Simulation summary

| crystal | symmetry | system | theory | result |
|---|---|---|---|---|
| K2PdBr3F3 | R3m | - | DD-r2SCANH with spin-orbit coupling | Eg^dir − Eg (DD-r2SCANH) 0.16 eV |
| Cs2SiH2Br4 | I4/mmm | gap: G0W0, wavelength: 589, thickness: 500 | G0W0 from r2SCAN | computed G0W0 band gap used for the scissor correction of the spectrum 6.40 eV |
| tantalum sulfide (Ta3S2) | Aem2 | - | r2SCAN+rVV10 | enthalpy of formation -0.89 eV/atom |
| zinc aluminum telluride | C2/m | - | r2SCAN+rVV10 | net spin moment 0.00 μ_B/atom |
| manganese bismuth nitride (Mn3BiN) | P-4m2 | - | r²SCAN | largest local moment 3.88 μ_B; μ0M 0.00 T; magnitude of the spin polarization at the Fermi level 0.0 %; energy change from FM to the most stable non-FM ordering -310 meV per magnetic atom |
| intermetallic Mg7Bi | P-6m2 | - | GGA-PBE | net spin moment 0.00 μ_B/atom |
| titanium beryllium silicide (Ti4Be3Si3) | Pmmm | - | r²SCAN | atomic volume 13.0 Å³ per atom |
| ScCuSi2 | P4/nmm | - | r²SCAN | atomic volume 15.5 Å³ per atom |